* Na-substituted ZnTe (F-43m, 1.56% Na occupancy on the Zn site, 2.8×10²⁰ cm⁻³), periodic array of neutral dopants, at the undoped r2SCAN+rVV10 lattice, no spin-orbit coupling: r²SCAN (remark: the same calculation in HSE06 missed its lab check) Burstein–Moss shift ΔEBM (undoped host, rigid bands, same hole concentration) 0.198 eV, rigid-band optical mass of the undoped host at the same hole density 0.509 m0, unscreened plasma energy of the undoped host in the rigid-band approximation at the same hole concentration 0.868 eV